amorphous SiO2 surface with an OH density of 4.1 nm⁻², reaction O-H* + Mo(cht)(CO)3 → O-Mo(CO)3(cht·H)* (Mo(cht)(CO)3 = tricarbonyl(cycloheptatriene)molybdenum) at a full inhibitor layer of bis(dimethylamino)dimethylsilane (bound by SiMe2(NMe2)2 + H* → SiC4H12N* + C2H7N; 2.1 per nm²), less one molecule per cell,, lateral cell area: 1.45 nm² / r2SCAN+rVV10 (remark: one patch of a glass that a learned potential made; the reference layer relaxed to a lower form; the slab has a lower form) / dTS(H–C), reacting atoms 1.26 Å / dTS(Mo–O), reacting atoms 3.07 Å / dTS(O–H), reacting atoms 1.46 Å / dTS(Mo–C), reacting atoms 2.52 Å
bixbyite In2O3, hydrogen interstitial defect adjacent to a native oxygen interstitial, charge 0, spin 1/2, about C1 symmetry, nucleus: O with 2 In at 2.13 to 2.18 Å and 1 O at 2.42 Å, part of the defect and with the most spin / r2SCAN on HSE06 geometries (remark: this charge is never the stable one; in a test radical the isotropic part was over 25% off the all-electron value) / isotropic ¹⁷O hyperfine constant A_iso -84.0 MHz / b(¹⁷O) in A∥ = a + 2b -110 MHz
amorphous Al2O3 with 7.2 OH per nm², reaction O-[C4H12NSi]* + AlMe3 → O-AlMe2* + [C4H12NSi]Me (AlMe3 = trimethylaluminium) at a full inhibitor layer of bis(dimethylamino)dimethylsilane (bound by SiMe2(NMe2)2 + H* → SiC4H12N* + C2H7N; 1.8 per nm²), less one molecule per cell,, 1.11 nm² cell, gas at 10 Pa / transition-state theory on ωB97M-V//r2SCAN+rVV10 (remark: not checked against measurements; from a constrained structure, not a true saddle; one patch of a glass that a learned potential made; other bonds change too; the slab has a lower form; with estimated vibrations) / log10 of the first-order rate constant for reaction of the adsorbed species, in s⁻¹, at 250 °C 0.1
clean tungsten (110) surface, reaction Hf(OtBu)4 → Hf(OtBu)3* + OtBu* (Hf(OtBu)4 = tetrakis(tert-butoxo)hafnium) at a full inhibitor layer of 3-hexyne (bound by hexyne → C6H9* + ½ H2; 3.4 per nm²), less one molecule per cell,, lateral cell area: 1.48 nm² / r2SCAN+rVV10 / partial charge of the reacting W atom at the transition state from Bader analysis 0.22 e / partial charge of the reacting Hf atom at the transition state from Bader analysis 2.59 e / partial charge of the reacting O atom at the transition state from Bader analysis -1.19 e
non-crystalline InGaZnO4 formed by cooling at 3 kelvin per picosecond, O atom (of those within 4 Å) whose 1s level changes most at interstitial H (charge -1) / HSE06 on r2SCAN geometries (remark: such values missed their lab check; a learned potential made the glass; most sites include a lasting rearrangement of the glass; most sites probably have a lower form) / unsigned ¹⁷O QCC (C_Q), avg. of the 4 O(1 In, 2 Ga) sites 5.26 MHz / size of the quadrupole coupling C_Q of ¹⁷O (mean over the 3 sites where it's bonded to 1 In, 1 Ga and 1 Zn) 4.81 MHz / size of the quadrupole coupling C_Q of ¹⁷O (mean over the 3 sites where it's bonded to 1 In, 1 Ga and 2 Zn) 3.19 MHz
short-circuited metal-ferroelectric-metal capacitor of P4mm PbZr0.5Ti0.5O3(001) with SrO-terminated SrNbO3(001) as the metal, 17 cation planes thick, ending in (Zr,Ti)O2, ordered alloy, cubic perovskite SrNbO3 strained to fit the film, abrupt single-domain model / TASK on r2SCAN+rVV10 geometries (remark: the same calculation in HSE06 missed its lab check; sensitive to the k-mesh; carriers spilled into the film in r2SCAN+rVV10, so barriers and fields reflect a pinned band edge, not the interface) / conduction-band offset from the electrode Fermi level (P away from the interface) 0.51 eV / n-type SBH (polarization into the interface) -0.49 eV / EF − EV at the interface that the polarisation points away from 2.91 eV / φBp at the interface where P points from the film into the electrode 3.91 eV
Al-doped (11-22)[1-100] symmetric tilt grain boundary in hcp Ru, on Ru sites, solute coverage 4.23 atoms/nm² / PBEsol + Landauer transport (remark: the same calculation in r2SCAN missed its lab check on pure metals' clean boundaries; may not be converged) / solute contribution to the specific grain boundary resistance 0.235 fΩ m² / ASR (area-specific resistance) 0.629 fΩ m² / 1 − T̄ (T̄ = mean electron transmission probability) 51.2 % / areal Landauer conductance 0.8146 ×10¹⁵ S/m²
subsurface interstitial C under the Rh(110) surface, 1.6 C atoms/nm², most stable site up to 2.15 Å deep / BEEF-vdW on rescaled rev-vdW-DF2 geometries (remark: the same calculation in rev-vdW-DF2 missed its lab check on pure metals) / C incorporation energy referenced to gaseous CH4 minus 2 H2 (negative means exothermic) 1.78 eV / relative energy (on-surface carbon taken as zero) 0.50 eV
fcc-Cu(111)/P63/mmc-Al3Ir(11-20) interface, stack given from the bottom up, 21/2 in-plane cell matching, maximum strain 2.6%, parallel close-packed rows / PBEsol + Landauer transport (remark: the same calculation in r2SCAN missed its lab check on sharp joins of pure metals; an idealized interface) / ASR (area-specific resistance) 3.49 fΩ m² / average electron reflection coefficient, incident from the bottom Cu 84.1 % / mean interface reflection probability for electrons from the upper Al3Ir 39.0 % / areal Landauer conductance 0.1767 ×10¹⁵ S/m²
the gas-phase reaction Zr(OiPr)4 + H2S → Zr(OiPr)3(SH) + iPrOH / r2SCAN-D4//PBE0-D3(BJ) (remark: not checked against measurements; the saddle lies below the separated products; the barrier from the reactants' complex may be much higher) / Δ‡H (one step, 298 K, from separated reactants) -6.2 kJ/mol
clean molybdenum (110) surface, reaction HfCl4 → HfCl3* + Cl* at a full inhibitor layer of aniline (bound by aniline → C6H6N* + ½ H2; 2.6 per nm²), lateral cell area: 1.54 nm² / rev-vdW-DF2//r2SCAN+rVV10 (remark: not checked against measurements; an unconfirmed saddle; the inhibitors move aside, over an unknown barrier) / apparent activation energy relative to the separated reactants 0.44 eV / activation energy from the adsorbed state 0.97 eV / shift of the transition-state energy by the inhibitor, inhibited less uninhibited surface, each at its best site 3.28 eV
Hacac adsorbed on Co/Si-terminated CoSi(100), Hacac: acetylacetone (enol) / rev-vdW-DF2 / adsorption zero-point energy difference, adsorbed minus free state 0.01 eV / q_Bader(ads) -0.73 e / adsorbate-induced work function change, one adsorbate per 1.17 nm² -0.62 eV / highest-frequency harmonic mode of the adsorbate 3077 cm^-1